First-principles data

| Compound | Case | Functional | Remark | Result |
|---|---|---|---|---|
| O vacancy in the vicinity of the a-Al2O3/a-HfO2 interface | d_int = 5.5 Å (in a-HfO2, from interface #1) | HISS | one site in one model; a metastable level in HSE06; a lower structure may be missing; the same calculation in HSE06 missed its lab check | +2/+1 CTL referenced to the VBM of amorphous HfO2 5.26 eV |
| defect complex of an oxygen vacancy and an added hydrogen atom near the a-HfO2/a-SiO2 heterointerface | d_int = 5.5 Å (in a-SiO2, from interface #1) | DFT-HSE06 | one site in one model; the passivant doesn't stay bonded at the defect; its depth differs with its charge; this method missed its lab check | +1/-1 CTL referenced to the VBM of amorphous HfO2 3.67 eV |